DFT results

| crystal | space group | system | method | median heat-carrier MFP [nm] | median group velocity of heat-carrying phonons [km/s] | median lifetime of heat-carrying phonons [ps] |
|---|---|---|---|---|---|---|
| BaTi2O5 | C2 | T/K = 300 | r²SCAN | 30 | 3.3 | 8.8 |
| CdBeSe2 | Pmc2_1 | T/K = 300 | r²SCAN | 140 | 2.0 | 66 |
| LiVCl4 | P-1 | T/K = 300 | r2SCAN+U+rVV10 | 10 | 2.4 | 3.6 |
| Sr2YMnS5 | Cmc21 | at 300 K | r²SCAN | 15 | 2.2 | 5.8 |
| MgCr2Te4 | Fd-3m | T/K = 600 | r2SCAN+rVV10 | 53 | 1.9 | 25 |
| Ga2GeO4 | Ama2 | T/K = 300 | r²SCAN | 45 | 2.5 | 16 |
| Al2CS | P-4m2 | at 600 K | r²SCAN | 54 | 4.6 | 11 |
| SnGe2As3 | C2/m | T/K = 300 | r2SCAN+rVV10 | 86 | 1.9 | 44 |
| LaVO4 | P4/nbm | T/K = 300 | r²SCAN | 19 | 2.9 | 5.9 |
| Ti2Ru3Sb2 | R3m | T/K = 300 | r²SCAN | 48 | 2.9 | 16 |
| Ca3ZnON2 | P4/mmm | at 600 K | r²SCAN | 14 | 3.5 | 3.7 |
| Sr3CaSe4 | Cmmm | at 300 K | r2SCAN+rVV10 | 37 | 2.2 | 17 |
| ε1-Cu3Ge | Pmmn | at 300 K | r²SCAN | 6.3 | 2.0 | 2.9 |
| WMo3Se2S6 | P-6m2 | T/K = 600 | r2SCAN+rVV10 | 92 | 3.2 | 21 |
| YWB4 | Pbam | T/K = 300 | r²SCAN | 240 | 4.3 | 57 |
| KLiS | P4/nmm | at 300 K | r²SCAN | 15 | 2.9 | 4.7 |